First-principles data

According to RPBE//r2SCAN+rVV10, the reaction Ba(NH3)2* + 2 F* → Ba vacancy + BaF2(NH3)2(g) at a top Ba atom (originally bonded to 7 F) on (111)-oriented BaF₂ surface (periodic surface cell, 1.48 nm² in area) (remark: not checked against measurements) has a desorption energy of the etch product of 3.51 eV.
At the RPBE//rev-vdW-DF2 level, the reaction Rh(C2H4)2(acac)* → Rh(C2H4)2* + acac* on Rh(111) precovered with 1.3 acac per nm² (1.57 nm² cell, acac: acetylacetonate) (remark: the reactant is unbound in this method, so this means little) shows an activation barrier from the adsorbed reactant of 0.53 eV.